| compound | space group | method | magnetization [T] | electron spin polarisation at εF [%] |
|---|---|---|---|---|
| Ce2Te5 | Cmcm | r2SCAN+rVV10 | 0.098 | 48 |